Crystal	Symmetry	System	Method	Calculated smallest direct gap [eV]
palmierite-type Ba3Nb2O8	R-3m	-1% biaxial strain in the (0001) plane	HSE06	6.285
CS14	R-3m	at 0.5 GPa	optB88-vdW	2.170